crystal & case & functional & remark & effective correlation energy U for defect charge q = +1 [eV] \\
\hline
near-interface V_O at the 4H-SiC(1-100)/SiO2 interface & 2-coordinated site (all Si) in amorphous SiO2, 0.4 Å away from interface 1 & TASK & one site in one model; the same calculation in HSE06 missed its lab check & -0.38 \\